DFT results

ordered AlAs$_{0.2}$Sb$_{0.8}$ (R3m) (at p = 0.5 GPa) was studied in PET-MAD-S 1.6 (machine-learned potential), where its mean κ$_{lat}$ (T = 300 K) equals 30.25 W/m-K, its lattice thermal conductivity perpendicular to the c axis at 300 K equals 32.95 W/m-K and its mean phonon thermal conductivity κ$_{ph}$ at 300 K, excluding phonon-isotope scattering equals 30.81 W/m-K.

ordered GaAs$_{0.5}$Sb$_{0.5}$ (P$\bar{4}$m2) (+0.75% isotropic strain within the (001) plane) was studied in PET-OMAD-S+D3(BJ) (machine-learned potential), where its mean κ$_{lat}$ (T = 300 K) equals 15.86 W/m-K, its lattice thermal conductivity perpendicular to the c axis at 300 K equals 16.79 W/m-K, its κ$_L$,c(300 K) equals 14.00 W/m-K and its mean phonon thermal conductivity κ$_{ph}$ at 300 K, excluding phonon-isotope scattering equals 16.11 W/m-K.

Na$_2$Mg$_2$SbP (P4/nmm) (m/n superlattice, m = 2, n = 2) was studied in DFT (r2SCAN), where its mean κ$_{lat}$ (T = 300 K) equals 1.485 W/m-K, its lattice thermal conductivity perpendicular to the c axis at 300 K equals 1.868 W/m-K, its κ$_L$,c(300 K) equals 0.719 W/m-K and its mean phonon thermal conductivity κ$_{ph}$ at 300 K, excluding phonon-isotope scattering equals 1.528 W/m-K.

Al$_3$P$_2$As (P3m1) (+1.5% [1$\bar{1}$00] uniaxial strain) was studied in PET-OMAD-S (machine-learned potential), where its mean κ$_{lat}$ (T = 300 K) equals 42.88 W/m-K, its lattice thermal conductivity perpendicular to the c axis at 300 K equals 49.38 W/m-K, its κ$_L$,c(300 K) equals 29.86 W/m-K and its mean phonon thermal conductivity κ$_{ph}$ at 300 K, excluding phonon-isotope scattering equals 42.88 W/m-K.